monoclinic ordered SnCd₀.₅Hg₀.₅Se₂ (space group No. 6) by LDA (remark: doubtful: it includes the strain energy of another functional's geometry) => energy of mixing from SnHgSe2 and SnCdSe2 in the R3m structure -0.284 meV/atom
Au2Al (space group Pnma), (001) surface, 13.3 Å film by GGA-PBEsol => surface energy 1.4 J/m²
monoclinic GaAlTe₃ (space group No. 9), (0 1 0) slab, 18.9 Å film by r²SCAN => surface energy 0.4 J/m²
orthorhombic Ti₆CuAl₅ (space group No. 65), Nb_Ti defect (next to 6 Al, 2 Cu and 4 Ti), 1 in 18 by r²SCAN => lattice constant a 3.927 Å, lattice constant b 11.70 Å, lattice constant c 8.216 Å, mean distance from the doped site to its 12 nearest neighbours 2.810 Å, change in volume per atom 0.227 %
rhombohedral Mg₄ZrNb₃N₈ (space group No. 166), neutral Nᵢ defect, 32-atom cell, from the pure elements by HSE (remark: doubtful: it includes the strain energy of another functional's geometry) => formation energy 3.2 eV
orthorhombic La₈Ga₆AlTl (space group No. 42) by r²SCAN => volume 29 Å³ per atom
orthorhombic Ba₂PbF₆ (space group No. 71), (1 0 0) slab, 4.3 Å film by LDA => ionization potential 6.1 eV
tetragonal Si₄C (space group No. 141), (1 0 1) slab, 10.4 Å film by BEEF-vdW => work function 5.3 eV